In5GaAl2O12 [No. 1] / r2SCAN (remark: doubtful: the result may have an error that comes from the set-up or the analysis) / maximum first-shell bond length around oxygen: 2.266 angstrom